Simulation summary

RbO3Cl [R3m], (11-20) surface, 9.1 Å film by HSE06@PBE => calculated lowest direct bandgap 6.658 eV